Task: estimate the PBEsol+D3 result for gamma-H4NBr in No. 129.
Answer: calculated band gap 4.77 eV

Q: What does HSE06 give for YSc2In2N5 in No. 12?
A: The calculated band gap is 2.51 eV.

Q: What does HSE06 give for Cd2SeTe in No. 160?
A: The calculated band gap is 0.99 eV.

Q: What does HSE03 give for Cd2V2O7 in C2/m?
A: The calculated band gap is 3.65 eV.

Task: estimate the rVV10 result for MoO3-II in P21/m (-1.5% uniaxial strain along [001]).
Answer: calculated band gap 1.90 eV
Experiment gives unstrained MoO3 (α, orthorhombic) a band gap of 3.0 eV (bulk, approximate value).

Task: estimate the GGA-PBEsol result for Nb3AsP2 in No. 43.
Answer: calculated band gap 0.00 eV

Task: estimate the HSE06+D3(BJ) result for vanadium disulfide in No. 160 (-2.4% uniaxial strain along [1-100]) (remark: doubtful).
Answer: calculated band gap 0.34 eV

Q: What does GW (G₀W₀@r2SCAN) give for In2GaF5 in I4mm?
A: The calculated band gap is 4.82 eV.